DFT results

Calculations on the dissociation of adsorbed AlH3(N(CH3)3) into adsorbed AlH3 and adsorbed N(CH3)3 on Ru(0001) with rev-vdW-DF2 (remark: this method missed its lab check; it probably has a faster way to split) yield an Ea from the adsorbed reactant of 1.38 eV and a transition-state energy referenced to the vapour-phase reactant of -2.78 eV.